Calculated properties

GaBiSe₂Te [No. 156], (0001) plane strained biaxially by -0.8%; LDA; electronic density of states near the Fermi level (within about 0.2 eV): 0.111 states/eV per atom; strain energy per atom: 1.040 meV/atom; average in-plane stress (tensile positive): -0.786 GPa
NbNi₃ [No. 194]; PBEsol; theoretical E_gap: 0.00 eV